{"formula": "WN2(11-20)", "sg": "P6_422", "case": "12.6 Å thin film", "xc": "HSE06", "vacuum work function [eV]": 5.42}
{"formula": "Mg6Bi2N(111)", "sg": "Fm-3m", "case": "5.2 Å thin film", "xc": "HSE06", "vacuum work function [eV]": 3.88}
{"formula": "Zr2Nb(100)", "sg": "P4/nmm", "case": "8.3 Å thin film", "xc": "PBEsol", "vacuum work function [eV]": 3.40}
{"formula": "SrPt2Si(11-20)", "sg": "P6_222", "case": "4.1 Å thin film", "xc": "MS0", "vacuum work function [eV]": 3.06}